Compound; Space group; expt.; Functional; Shear modulus [GPa]; Young's modulus [GPa]
NiAs-type CuSn; P63/mmc, #194; -; DFT-r2SCAN; 42; 108
Ni3RhSi4; Pm, #6; -; DFT-r2SCAN; 85; 221
CaTiGeO5; C2/c, #15; -; DFT-r2SCAN; 37; 101
Ruddlesden–Popper BaLa2In2O7; -; -; DFT-r2SCAN; 56; 148
HoFeCo; Imma, #74; -; DFT-r2SCAN; 50; 129
Ba16Mn7SnO32; C2/m, #12; -; r2SCAN+U; 55; 141
La4Mg3In; R-3m, #166; -; DFT-r2SCAN; 21; 53
Zr5Pb3Si; P63/mcm, #193; -; DFT-r2SCAN; 71; 176
Ni3Pt2; P-1, #2; -; DFT-r2SCAN; 86; 229
Sr3Zn4Ge4; Immm, #71; -; r2SCAN+rVV10; 44; 106
Lu2Ni2Al; Immm, #71; -; DFT-r2SCAN; 46; 121
ZnTi4N3; P63/mmc, #194; -; DFT-r2SCAN; 126; 312
NaBa2OsO6; Fm-3m; -; DFT-r2SCAN; 49; 126
LiMgAlSe3; Cm; -; DFT-r2SCAN; 18; 48
Ba3Y4O9; R32; -; DFT-r2SCAN; 50; 131
KZnAs; P4/nmm, #129; -; DFT-r2SCAN; 19; 48
thallous selenate (Tl2SeO4); Pnma, #62; -; r2SCAN+rVV10; 9; 26
Nd3SbO7; Cmcm, #63; -; DFT-r2SCAN; 79; 200
ScHf5N4; C2/m, #12; -; DFT-PBEsol; 113; 285
YZrSn; I4/mmm, #139; -; r2SCAN+rVV10; 42; 107
TiSn9O20; C2/m; -; DFT-r2SCAN; 100; 259
LaGeS3; P21/c, #14; -; DFT-r2SCAN; 23; 59
Na2MgAlF7 weberite; -; -; r2SCAN+rVV10; 47; 116
Mg9V10O24; P-1, #2; -; r2SCAN+U; 75; 196
Ni7CoTa16O48; C2/m; -; r2SCAN+U; 94; 246
spinel nickel orthogermanate; -; -; r2SCAN+U; 91; 239
Ge7Si; P-43m, #215; -; DFT-r2SCAN; 57; 137
half-Heusler zirconium nickel stannide; -; shear modulus = 75.1 GPa (half-Heusler, isotropic polycrystal, printed as c44, RUS), Young's modulus = 187.7 GPa (half-Heusler, polycrystal, hot-pressed, RUS); r2SCAN+rVV10; 83; 207
La2AuSi3; Fmmm; -; DFT-r2SCAN; 63; 156
LaYAu3; Cmcm; -; DFT-r2SCAN; 19; 53
La2SiAs; Cmcm, #63; -; r2SCAN+rVV10; 39; 97
CuPt-ordered Ga2AsP; -; -; r2SCAN+rVV10; 53; 130